Calculated properties

formula; symmetry; system; functional; remark; result
ordered Cs0.5K0.5C; Pnma; (010) facet, film thickness 11.7 Å; rev-vdW-DF2; doubtful: it includes the strain energy of another functional's geometry; surface energy γ 0.4 J/m²
SrRh2Ga2; I4/mmm; -; DFT-r2SCAN; -; DOS within ~0.4 eV of E_F 0.313 states/eV per atom
NbNi2Si2; I4/mmm; Cu substituting for Ni, 1 in 10; DFT-r2SCAN; -; DOS within ~0.4 eV of E_F 0.471 states/eV per atom
CaAu2AgZn2; P-3m1; Ga at the Zn position, substitution level 1/12; DFT-PBEsol; -; DOS within ~0.4 eV of E_F 0.351 states/eV per atom
manganese gallate (MnGa2O4); C2/m; (010) facet, film thickness 7.5 Å; DFT-r2SCAN; not the ground state; ionization potential 4.6 eV
W2MoSi5C8; R3m; N at the C position (site 7 of 8), 12.5% N substitution; DFT-PBEsol; -; DOS within ~0.4 eV of E_F 0.397 states/eV per atom
Hg2SnGeAs2P2; C2; -; DFT-PBEsol; -; mixing energy relative to Hg2SnGeAs4 and Hg2SnGeP4 in the I-4 structure 5.469 meV atom⁻¹
Mg4Ce2PtCu; Amm2; -; DFT-PBEsol; -; "DOS within ~0.4 eV of E_F 2.588 states/eV per atom; degree of spin polarisation around E_F 51.34 %; largest local magnetic moment (spin contribution) 0.746 μB"
V12Ga3Sn; Pmmm; neutral antisite vanadium on the Ga sublattice (site 1 of 2), 32 atoms per supercell, pure elements as reference; r²SCAN+SOC; -; E_form 0.5 eV
Ba7Sb4O; C2/m; (001) facet, film thickness 9.7 Å; HISS+SOC; -; theoretical min. direct gap 1.750 eV
Mo2IrPt5; Amm2; -; DFT-r2SCAN; -; theoretical band gap 0.0 eV
Hg3S2F2; I213; neutral F self-interstitial, 28 atoms per supercell, pure elements as reference; TM; doubtful: it includes the strain energy of another functional's geometry; E_form -0.4 eV
Li2InGaTe4; I-4; -; DFT-r2SCAN; -; "unit cell dimension a 6.432 Å; c lattice constant 12.27 Å"
RhCo3; Pm-3m; -; DFT-r2SCAN; doubtful; "G_H 99.81 GPa; modulus of elasticity (Hill average) 258.8 GPa; C11 289.9 GPa; C12 173.2 GPa; C44 143.0 GPa; Voigt-Reuss-Hill Poisson ratio ν_VRH 0.297"
Hf3P; Cmcm; (010) surface, 10.2 Å film; DFT-HSE06; -; DOS within ~0.2 eV of E_F 0.715 states/eV per atom
ordered Ti5Ge1.5Si1.5; P-62m; neutral Ge vacancy, calculated in a cell of 32 atoms; DFT-HSE06; -; DOS within ~0.4 eV of E_F 0.527 states/eV per atom